Simulation summary

We ran RPBE on the Sn–vacancy pair moving on the Ir sublattice in Ir (path: the lowest for long-range travel) and found that its migration barrier is 2.76 eV. When diffusion of the interstitial H along the Σ9 (221)[1-10] symmetric tilt grain boundary in diamond-cubic Si (charge state q = +1) is calculated with DFT-HSE06 (remark: not checked against measurements; no finite-size charge correction), the activation energy for migration along [11̄0] is 0.72 eV, the activation energy for migration along [114̄] is 0.85 eV and the lowest activation energy for migration along the boundary minus that in the bulk is 0.22 eV. When substitutional Zr on the Al sublattice paired with a single Al vacancy in orthorhombic AlZr (space group Cmcm, No. 63) is calculated with DFT-PBEsol (remark: the same calculation in r2SCAN missed its lab check on diffusion in compounds; a lower path may exist), the migration energy E_m (∥ b) is 2.07 eV and the Q_b (formation plus migration), stoichiometric composition at 300 °C is 5.01 eV. We ran RPBE on a surface Si vacancy on Rh/Si-terminated RhSi(010) (MnP structure) (surface reconstruction not considered) (remark: the same calculation in r2SCAN missed its lab check on pure metals' adatoms; a lower path may exist) and found that its E_m (∥ [100]) is 1.25 eV, its activation energy for diffusion along [100] (formation + migration), stoichiometric crystal at 300 °C is 1.91 eV, its E_m⊥, migration barrier perpendicular to the [100] direction is 1.26 eV and its sum of formation and migration energies for diffusion across [100], stoichiometric composition at 300 °C is 1.92 eV. When C hopping between interstitial positions in ZnO (path: the lowest for long-range travel within one plane, charge +2) is calculated with DFT-r2SCAN (remark: not checked against measurements), the migration barrier is 0.97 eV. We ran DFT-r2SCAN on O hopping between interstitial positions in Ru (path: the lowest for long-range travel along one line) and found that its migration barrier is 1.13 eV. We ran DFT-r2SCAN on vacancy-mediated migration of Co in tetragonal Ti₂N (space group P4₂/mnm, No. 136) (substituting for Ti, as a complex with a vacant Ti site) (remark: not checked against measurements; activation energies built on it missed their lab check) and found that its migration barrier in all three dimensions is 2.36 eV and its energy of the highest solute–vacancy exchange transition state above the lowest-energy solute–vacancy pair is 1.51 eV. We ran RPBE on the Al adatom on the Os₂Al₃-type Ru₂Al₃(110) surface with mixed Al/Ru termination (surface reconstruction not considered) (remark: the same calculation in r2SCAN missed its lab check on pure metals' adatoms; a lower path may exist; this ideal face wouldn't be stable in equilibrium; uses lower magnetic states in which it wasn't relaxed) and found that its E_m⊥, migration barrier perpendicular to the [1̄10] direction is 2.23 eV. We ran DFT-r2SCAN on Ta vacancy (v_Ta) diffusion in hexagonal TaN (space group P6̄2m, No. 189) (self-diffusion) (remark: not checked against measurements; activation energies built on it missed their lab check) and found that its activation energy for migration within the (001) plane is 3.46 eV and its upper limit on the migration energy for diffusion in all three dimensions is 4.03 eV. When Al vacancy (v_Al) diffusion in cubic AlRu (space group Pm3̄m, No. 221) (self-diffusion) is calculated with optB86b-vdW on r2SCAN geometries (remark: not checked against measurements; a structure wasn't relaxed in its final electronic state; activation energies built on it missed their lab check), the migration barrier in all three dimensions is 2.97 eV. We ran PBEsol on r2SCAN geometries on Cu hopping between interstitial positions in hexagonal TiB₂ (space group P6/mmm, No. 191) (remark: not checked against measurements) and found that its activation energy for migration within the (001) plane is 1.04 eV, its migration barrier in all three dimensions is 1.72 eV, its energy of the true interstitial relative to the lowest-energy configuration, in which it occupies a host site is 0.61 eV and its activation energy for migration as a true interstitial, with no stop on a host atom's site is 0.43 eV. We ran PBEsol on r2SCAN geometries on Pd hopping between interstitial positions in cubic TiN (space group Fm3̄m, No. 225) (remark: not checked against measurements) and found that its migration barrier in all three dimensions is 0.53 eV and its solution energy at the highest saddle point, relative to bulk Pd is 10.79 eV. We ran PBEsol on r2SCAN geometries on vacancy-mediated migration of Ni in hexagonal Re (space group P6₃/mmc, No. 194) (substituting for Re, as a complex with a vacant Re site) (remark: not checked against measurements) and found that its activation energy for migration within the (001) plane is 1.95 eV, its upper limit on the migration energy for diffusion in all three dimensions is 2.01 eV, its energy of the highest solute–vacancy exchange transition state above the lowest-energy solute–vacancy pair is 1.95 eV and its vacancy–solute binding energy, positive for attraction is 0.10 eV. We ran PBEsol on r2SCAN geometries on vacancy-mediated migration of Co in hexagonal NbB₂ (space group P6/mmm, No. 191) (substituting for Nb, as a complex with a vacant Nb site) (remark: not checked against measurements; an upper bound; a lower path may be missing; activation energies built on it missed their lab check) and found that its activation energy for migration within the (001) plane is 4.97 eV, its upper limit on the migration energy for diffusion in all three dimensions is 6.91 eV and its energy of the highest solute–vacancy exchange transition state above the lowest-energy solute–vacancy pair is 1.41 eV. When the Al monovacancy on the mixed Al–Sc termination of L1_2-ordered Al₃Sc(111) (surface reconstruction not considered) is calculated with DFT-PBEsol (remark: the same calculation in r2SCAN missed its lab check on pure metals' adatoms), the migration barrier is 1.21 eV and the activation energy for diffusion (formation + migration), stoichiometric crystal at 300 °C is 2.28 eV. When Be hopping between interstitial positions in alpha-quartz SiO₂ (space group P3₂21, No. 154) (path: the lowest for long-range travel along one line, charge +2) is calculated with DFT-HSE06 (remark: not checked against measurements), the migration barrier is 0.55 eV, the activation volume for migration (positive when the barrier increases with pressure) is -5.9 Å^3, the rate of change of the diffusion barrier with equibiaxial tensile strain in the (001) plane is 17 meV/%, the minimum strain derivative of the migration barrier over orientations, uniaxial stress along [100] (tensile strain positive) is 0 meV/% and the highest change in migration barrier per unit tensile strain over all orientations, uniaxial stress along [100] is 13 meV/%.